At the r2SCAN level, Rb2SmTbO4 [#10] (remark: 4f levels left out) shows a computed direct band gap of 3.97 eV.
According to r²SCAN+U+rVV10, titanium(III) oxyfluoride [#59] has a computed direct band gap of 1.29 eV.
At the HSE06 level, Cs3Ta2AsS11 [#14] shows a computed direct band gap of 2.77 eV, a computed band gap with SOC of 2.75 eV and a computed spin-orbit-corrected direct band-gap energy of 2.76 eV.
According to HSE06, Ba5Ge2N6 [#15] has a computed direct band gap of 2.28 eV and a computed band gap with SOC of 2.26 eV.